Calculated properties

Pna21 ZnGeN2(010) on Pnna SnWO4(010) was studied in r2SCAN+rVV10 with HSE06 band edges, where its E_v(ZnGeN2) - E_v(SnWO4) equals -0.52 eV and its E_c(ZnGeN2) - E_c(SnWO4) equals 0.97 eV. P-43m Cu3NbS4(110) on I-42d CuBSe2(101) was studied in r2SCAN+rVV10 with HSE06 band edges, where its E_v(Cu3NbS4) - E_v(CuBSe2) equals -0.91 eV and its E_c(Cu3NbS4) - E_c(CuBSe2) equals -0.68 eV. tetragonal ScVO4(101) deposited on tetragonal AlInP2(112) [zincblende (110)] was studied in r2SCAN+rVV10 with HSE06 band edges, where its E_v(ScVO4) - E_v(AlInP2) equals -2.98 eV and its E_c(ScVO4) - E_c(AlInP2) equals -1.03 eV. Within r2SCAN+rVV10 with HSE06 band edges, P21/m V2O5(001) on Fm-3m MgS(100) is found to have an E_v(V2O5) - E_v(MgS) of -2.17 eV and an E_c(V2O5) - E_c(MgS) of -3.17 eV. Cc BiScO3(010) on Fddd Ag2SeO4(011) was studied in r2SCAN+rVV10 with HSE06 band edges, where its E_v(BiScO3) - E_v(Ag2SeO4) equals -0.27 eV and its E_c(BiScO3) - E_c(Ag2SeO4) equals 1.28 eV. Within r2SCAN+rVV10 with HSE06 band edges, Pnma GeSe(100) on R-3c Ga2O3(10-11) is found to have an E_v(GeSe) - E_v(Ga2O3) of 3.68 eV and an E_c(GeSe) - E_c(Ga2O3) of 0.37 eV. Within r2SCAN+rVV10 with HSE06 band edges, monoclinic XeF4(100) deposited on hexagonal Si3N4(11-20) is found to have an E_v(XeF4) - E_v(Si3N4) of -1.36 eV and an E_c(XeF4) - E_c(Si3N4) of -2.51 eV. Within r2SCAN+rVV10 with HSE06 band edges, cubic PbSe(111) deposited on hexagonal ZnS(10-10) [4H polytype] is found to have an E_v(PbSe) - E_v(ZnS) of 1.75 eV. cubic CuBr(110) deposited on tetragonal AlGaAs2(112) [zincblende (110)], coincidence cell 2 was studied in HSE06 hybrid DFT (remark: not checked against measurements), where its E_v(CuBr) - E_v(AlGaAs2) equals -0.39 eV and its E_c(CuBr) - E_c(AlGaAs2) equals 0.03 eV. Within r2SCAN+rVV10 with HSE06 band edges, hexagonal InN(10-10) deposited on rhombohedral CaPtF6(01-12) is found to have an E_v(InN) - E_v(CaPtF6) of 2.42 eV and an E_c(InN) - E_c(CaPtF6) of -1.55 eV. P63mc CdSe(11-20) on I4/mmm Ca2ZnN2(001) was studied in r2SCAN+rVV10 with HSE06 band edges, where its E_v(CdSe) - E_v(Ca2ZnN2) equals -1.10 eV and its E_c(CdSe) - E_c(Ca2ZnN2) equals -1.24 eV. Pnma SrIn2O4(001) on P-4m2 AlInAs2(112) [zincblende (110)] was studied in r2SCAN+rVV10 with HSE06 band edges, where its E_v(SrIn2O4) - E_v(AlInAs2) equals -2.65 eV and its E_c(SrIn2O4) - E_c(AlInAs2) equals -0.56 eV. Fm-3m Be2C(111) on P-3m1 Ge2Sb2Te5(0001) was studied in r2SCAN+rVV10 with HSE06 band edges, where its E_v(Be2C) - E_v(Ge2Sb2Te5) equals -0.12 eV and its E_c(Be2C) - E_c(Ge2Sb2Te5) equals 1.45 eV. Within r2SCAN+rVV10 with HSE06 band edges, cubic AlAs(100) deposited on α-NdB3O6(10-1) (remark: 4f levels left out) is found to have an E_v(AlAs) - E_v(NdB3O6) of 3.92 eV and an E_c(AlAs) - E_c(NdB3O6) of -1.54 eV. R-3m Ba2NF(0001) on P-3m1 La2O3(0001) was studied in r2SCAN+rVV10 with HSE06 band edges, where its E_v(Ba2NF) - E_v(La2O3) equals 3.02 eV and its E_c(Ba2NF) - E_c(La2O3) equals -0.42 eV. chalcopyrite AgInTe2(110) deposited on γ-AgI(110) was studied in r2SCAN+rVV10 with HSE06 band edges (remark: not checked against measurements), where its E_v(AgInTe2) - E_v(AgI) equals 0.59 eV and its E_c(AgInTe2) - E_c(AgI) equals -0.89 eV.